DFT results

crystal; space group; theory; remark; ΔH_mix relative to Al2PAs (P4/mmm) and Ga2PAs (P4/mmm) [meV/atom]
AlGaPAs; I-4m2; vdW-DF3-opt2; doubtful: the cell and its end members may not have kept one structure; 9.169